Simulation summary

Within HSE06 on r²SCAN+rVV10 geometries, an isolated slab with 4 metal-atom layers built from bulk ferroelectric Pca21 HfO2 in the (100) orientation (polar axis c, with 2 H2O taken up on each face per 25 Å² cell) (remark: not checked against measurements; sensitive to the arrangement of H; the k-mesh can miss a band edge) is found to have an EA (bulk band edge, mean of both faces) of 0.46 eV.

Within r²SCAN+rVV10, an isolated slab with 8 metal-atom layers built from bulk ferroelectric Pca21 ZrO2 in the (011) orientation (polar axis c, with 1 × (OH⁻ added on the positive face and H⁺ added on the negative face) per 38 Å² cell) (remark: not checked against measurements; sensitive to the arrangement of H; the k-mesh can miss a band edge) is found to have an Eea relative to the bulk conduction-band edge (positively polarised face) of 2.88 eV and an electron affinity of the P− face measured from the bulk EC of 1.73 eV.

a free-standing (110) film of 8 cation layers cut from monoclinic (P21/c) Hf0.5Zr0.5O2 (Hf and Zr in alternate planes, 2×1 cell, bare) was studied in one-shot HSE06 on r²SCAN+rVV10 orbitals and geometries (remark: not checked against measurements; the k-mesh can miss a band edge), where its electron affinity (EA) from the bulk conduction band minimum, higher-vacuum-level face equals 1.38 eV and its bulk-based EA of the surface with the lower E_vac equals 1.34 eV.